With r2SCAN, we obtain for Ga_Al–Ge_Al in AlN (net charge -1 e) a N Bader charge (one atom, 5.6 Å from the defect center) of -2.41 e.